When tetragonal LuAu2O4 (I41/a) is calculated with MACE-MPA-0 (machine-learned potential) (remark: without LO-TO splitting), the maximum zone-center phonon frequency (no LO-TO splitting) is 490 1/cm.
When wurtz-kesterite copper zinc silicon sulfide is calculated with GW (G0W0 from r2SCAN), the calculated electronic band gap is 2.7 eV. In experiments on Cu2ZnSiS4 (orthorhombic, wurtzite-derived, Pmn21), the band gap is 3.04 eV.